Simulation summary

At the r2SCAN meta-GGA level, interstitial C at the asymmetric 52.2° grain boundary (3 -4 0)/(2 -11 10) (Σ75) in fcc Cu (site ranked 64 of 70 from the most stable by a learned potential, 1.04 solute atoms per nm²) (remark: not checked against measurements; may depend on the cell's size) shows a segregation energy from its most stable site in bulk Cu (negative if bound) of -0.27 eV.